1. cubic HgLa4Te3 in Pm-3m, cubic: r2SCAN meta-GGA logarithmic average phonon frequency ω_log in r2SCAN 10.0 meV, r2SCAN product λ⟨ω²⟩ of EPC constant and mean square phonon frequency 34 meV²
2. tetragonal InRbTe2 in I4/mcm, tetragonal, (301) surface plane: r2SCAN+rVV10 E_surf 0.36 J/m^2